First-principles data

Within r2SCAN, the (001) surface of ScTiP (P4/nmm) is found to have a work function of 2.41 eV.